DFT results

Task: estimate the RPBE on rescaled r²SCAN geometries result for O trapped at a vacancy of N in Ti2N in P42/mnm (remark: not checked against measurements).
Answer: log₁₀(N_vac/N_host) for a trapped O fraction of 0.5 at T = 100 °C -22.4, log₁₀(N_vac/N_host) for a trapped O fraction of 0.5 at T = 400 °C -12.4 and log₁₀(N_vac/N_host) for a trapped O fraction of 0.5 at T = 800 °C -7.8

Q: What does r²SCAN give for one O atom captured by the N monovacancy in NTa in P-6m2, #187 (remark: not checked against measurements)?
A: The log₁₀(N_vac/N_host) for a trapped O fraction of 0.5 at T = 100 °C is -81.3, the log₁₀(N_vac/N_host) for a trapped O fraction of 0.5 at T = 400 °C is -45.4 and the log₁₀(N_vac/N_host) for a trapped O fraction of 0.5 at T = 800 °C is -28.7.

Q: What does r²SCAN+rVV10 on rescaled r²SCAN geometries give for one O atom captured by the Ta monovacancy in CTa in Fm-3m, #225 (remark: not checked against measurements)?
A: The log₁₀(N_vac/N_host) for a trapped O fraction of 0.5 at T = 100 °C is -41.2, the log₁₀(N_vac/N_host) for a trapped O fraction of 0.5 at T = 400 °C is -23.5 and the log₁₀(N_vac/N_host) for a trapped O fraction of 0.5 at T = 800 °C is -15.3.

Task: estimate the RPBE on rescaled r²SCAN geometries result for one O atom captured by the Ni monovacancy in Ni2Si in Pnma, #62 (minimum-energy site among the crystallographically distinct Ni positions) (remark: not checked against measurements; includes the vacancy's move to another kind of site).
Answer: log₁₀(N_vac/N_host) for a trapped O fraction of 0.5 at T = 100 °C -15.3, log₁₀(N_vac/N_host) for a trapped O fraction of 0.5 at T = 400 °C -8.8 and log₁₀(N_vac/N_host) for a trapped O fraction of 0.5 at T = 800 °C -5.8

Q: What does PBEsol on rescaled RPBE geometries give for vacancy-trapped oxygen in Co in Fm-3m, #225 (FM) (remark: not checked against measurements)?
A: The log₁₀(N_vac/N_host) for a trapped O fraction of 0.5 at T = 100 °C is -15.0, the log₁₀(N_vac/N_host) for a trapped O fraction of 0.5 at T = 400 °C is -8.7 and the log₁₀(N_vac/N_host) for a trapped O fraction of 0.5 at T = 800 °C is -5.8.

Task: estimate the PBEsol on rescaled r²SCAN geometries result for one O atom captured by the Al monovacancy in Al3Ni2 in P-3m1, #164 (minimum-energy site among the crystallographically distinct Al positions) (remark: not checked against measurements; includes the vacancy's move to another kind of site).
Answer: log₁₀(N_vac/N_host) for a trapped O fraction of 0.5 at T = 100 °C -11.5, log₁₀(N_vac/N_host) for a trapped O fraction of 0.5 at T = 400 °C -6.5 and log₁₀(N_vac/N_host) for a trapped O fraction of 0.5 at T = 800 °C -4.2

Task: estimate the RPBE on rescaled r²SCAN geometries result for one O atom captured by the Si monovacancy in Pd2Si in P-62m, #189 (minimum-energy site among the crystallographically distinct Si positions) (remark: not checked against measurements).
Answer: log₁₀(N_vac/N_host) for a trapped O fraction of 0.5 at T = 100 °C -7.9, log₁₀(N_vac/N_host) for a trapped O fraction of 0.5 at T = 400 °C -4.5 and log₁₀(N_vac/N_host) for a trapped O fraction of 0.5 at T = 800 °C -2.9

Task: estimate the PBEsol on rescaled r²SCAN geometries result for one O atom captured by the Al monovacancy in AlCTi2 in P63/mmc, #194 (remark: not checked against measurements).
Answer: log₁₀(N_vac/N_host) for a trapped O fraction of 0.5 at T = 100 °C -7.6, log₁₀(N_vac/N_host) for a trapped O fraction of 0.5 at T = 400 °C -4.6 and log₁₀(N_vac/N_host) for a trapped O fraction of 0.5 at T = 800 °C -3.2